1. Pt(CH₅N)₂(C₅H₆ON₃)₂·4H₂O (space group P1̄, #2), point defect Ir_Pt: derived from HSE06, and from the study of a defect (r2SCAN+rVV10, against HSE06's band edges) depth of the dopant acceptor level from the nearest band edge 1.27 eV